{"formula": "a Σ3(112) grain boundary in W with B in hole 1 and B in hole 3 and S for its roomy atom, in a 2-fold cell", "xc": "PET-MAD (a learned potential)", "segregation energy per defect [eV]": -1.71, "grain boundary excess volume [angstrom]": 0.913}
{"formula": "B hopping along O-Si⁴⁺-O at a rough Si(001)/SiO2 interface (around 1: Si-O-Si 115° and 132°) at +0.4% strain", "xc": "PET-MAD (a learned potential)", "E_final − E_initial for the jump [eV]": 1.63, "migration barrier [eV]": 1.91}
{"formula": "Sn-for-Si substitution at plane 4, site 1 (4-fold coordinated by Si) in a-Mo0.33Si0.67-on-Si contact sample 2", "xc": "PET-MAD (a learned potential, unrelaxed)", "E_seg relative to the bulk [eV]": 0.01}
{"formula": "Si-site As at the junction of amorphous Mo0.33Si0.67 with Si (sample no. 1, layer 1, site no. 1, local environment: 1 Mo, 4 Si)", "xc": "PET-MAD (a learned potential, unrelaxed)", "E_seg relative to the bulk [eV]": 0.171}
{"formula": "P migration along the Si⁰-Si³⁺-O pathway at the Si(110)/SiO2 interface (model E, entry 50, Si-Si bond length 2.38 Å, Si-O-Si bond angle 145°)", "xc": "HSE06", "defect formation energy E_form, taking the atom in crystalline silicon as the reference [eV]": 2.19, "E_final − E_initial for the jump [eV]": 1.26}
{"formula": "Σ3(112) GB of W with B_i at site 1 and Si_W at the tight site (2× cell)", "xc": "LDA (SIESTA, unrelaxed, basis: double-ζ polarised)", "specific resistance AR [fΩ m²]": 1.417}
{"formula": "oxygen adsorbed on Nb(110) strained by +0.8%", "xc": "the mean of r2SCAN and BEEF-vdW", "adsorption energy E_ads of O at 1/4 monolayer [eV]": -4.84, "differential adsorption energy of oxygen on going from 1/4 to 1/2 monolayer [eV]": -4.61, "E_ads(O) from 1/2 to 1 ML [eV]": -3.92, "work function change at 1/4 ML [eV]": -0.10, "wavenumber of the perpendicular mode of adsorbed O at 1/4 ML [1/cm]": 468, "ΔE for exchanging the top two layers in the presence of oxygen [eV per atom]": 0.00}
{"formula": "interstitial S in the amorphous film of an a-Ti0.50(Si,Ge)0.50/Si0.5Ge0.5 contact (site 3, 3 Ti, 1 Ge and 3 Si neighbors, sample 10)", "xc": "r2SCAN (our DFT code, unrelaxed)", "E_seg relative to the bulk [eV]": 2.37, "change in electron Schottky barrier height [eV]": -0.022}
{"formula": "Σ5(310) copper grain boundary with the atom at its most open site removed", "xc": "r2SCAN (CP2K, on a learned potential's structure)", "specific resistance AR [fΩ m²]": 0.3493}
{"formula": "Sb-for-Si substitution at plane 4, site 1 (4-fold coordinated by Si) in a-Ti0.50Si0.50-on-Si contact sample 17", "xc": "r2SCAN (VASP, relaxed)", "E_seg relative to the bulk [eV]": -0.322, "change in electron Schottky barrier height [eV]": -0.634, "dopant-induced volume change ΔV [Å^3]": 8.19}
{"formula": "Σ7(123) grain boundary in Mo (structure 2) with C at interstitial site 2", "xc": "PET-MAD (a learned potential)", "segregation energy per defect [eV]": -1.49, "grain boundary excess volume [angstrom]": 0.294}
{"formula": "Si migration along the Si⁰-Si³⁺-O path at the Si(001)/SiO2 interface (model A, entry 5, Si-Si bond length 2.33 Å, Si-O-Si bond angle 131°)", "xc": "PET-MAD (a learned potential)", "defect formation energy E_form, taking the atom in crystalline silicon as the reference [eV]": 3.60, "migration barrier [eV]": 1.40}
{"formula": "Se impurity with 1 titanium and 6 silicon neighbours in a cavity of the amorphous Ti0.50Si0.50 overlayer contacting the Si substrate (site 3 of wide sample 2)", "xc": "r2SCAN (VASP, relaxed)", "E_seg relative to the bulk [eV]": -2.30, "change in electron Schottky barrier height [eV]": -0.0281, "dopant-induced volume change ΔV [Å^3]": 21.2}
{"formula": "As for Si in plane 3 (site 2, with 2 Ge and 2 Si as neighbours) at a contact of amorphous Ti0.62(Si,Ge)0.38 on Si0.5Ge0.5, sample 1", "xc": "a tunnelling model on r2SCAN (VASP, unrelaxed)", "log10(ρc [Ω·cm²])": -9.40}
{"formula": "sample 1 of Si0.5Ge0.5 contacted by amorphous Ti0.50(Si,Ge)0.50 with the Si atom at site 1 of plane 4 (adjacent to 2 Ge and 2 Si) replaced by Ga", "xc": "HSE06+SOC", "E_seg relative to the bulk [eV]": -0.291, "change in electron Schottky barrier height [eV]": 0.881}
{"formula": "tellurium jump along Si⁰→Si³⁺→O in Si(110)/SiO2 interface model D (entry 49: Si-Si distance 2.41 Å, Si-O-Si angle 145°)", "xc": "PET-MAD (a learned potential)", "E_final − E_initial for the jump [eV]": 3.32, "migration barrier [eV]": 3.78}
{"formula": "substitutional Sn on Si site 7 (7 Ti and 1 Si neighbors) in the film of the amorphous Ti0.50Si0.50/Si contact (sample 15)", "xc": "r2SCAN (VASP, relaxed)", "E_seg relative to the bulk [eV]": -0.238, "change in electron Schottky barrier height [eV]": -0.015, "dopant-induced volume change ΔV [Å^3]": 3.16}
{"formula": "oxygen on a monolayer of Re on W(110) at -2% strain", "xc": "PET-MAD (a learned potential)", "adsorption energy E_ads of O at 1/4 monolayer [eV]": -3.96, "differential adsorption energy of oxygen on going from 1/4 to 1/2 monolayer [eV]": -4.04, "E_ads(O) from 1/2 to 1 ML [eV]": -3.50, "wavenumber of the perpendicular mode of adsorbed O at 1/4 ML [1/cm]": 500}
{"formula": "pathway for AlCl insertion into the H3Si-SiH2OH bond", "xc": "r2SCAN (Psi4)", "energy change of the reaction [kJ mol⁻¹]": -77.30, "singlet–triplet splitting of the attacking species [kJ mol⁻¹]": 251.22}
{"formula": "As hop at Si(111)/SiO2 (interface model A, ε = -5.0%, path Ge→O→Si⁴⁺, Ge in place of Si²⁺, across #5, θ(Si-O-Si) = 130°)", "xc": "HSE06 (CP2K, on a learned potential's structure, spin orbit: False)", "defect formation energy E_form, taking the atom in crystalline silicon as the reference [eV]": 3.63, "E_final − E_initial for the jump [eV]": 0.579}
{"formula": "carbon diffusing via Si⁰–Si³⁺–O at the SiO2/Si(110) interface strained by -3.5% (model A, entry 62: d(Si–Si) = 2.34 Å, ∠Si–O–Si = 150°)", "xc": "PET-MAD (a learned potential)", "E_final − E_initial for the jump [eV]": 3.47, "migration barrier [eV]": 3.73}
{"formula": "single O hop via Si⁰-Si²⁺-O (Si(001)/SiO2 interface, model B, entry #48, r(Si-Si) = 2.37 Å, θ(Si-O-Si) = 151°)", "xc": "PET-MAD (a learned potential)", "E_final − E_initial for the jump [eV]": 5.30, "migration barrier [eV]": 5.48}
{"formula": "sample 3 of Si0.5Ge0.5 contacted by amorphous Ti0.50(Si,Ge)0.50 with the Si atom at site 2 of plane 2 (adjacent to 2 Ge and 2 Si) replaced by Al", "xc": "r2SCAN (VASP, relaxed)", "E_seg relative to the bulk [eV]": -0.509, "change in electron Schottky barrier height [eV]": 0.209, "dopant-induced volume change ΔV [Å^3]": -4.57}
{"formula": "(10-13) grain boundary in Ru with C in hole 1 and C in hole 2 and O in hole 3", "xc": "PET-MAD (a learned potential)", "segregation energy per defect [eV]": -0.383, "boundary energy γ [J/m²]": -0.203, "grain boundary excess volume [angstrom]": 0.785}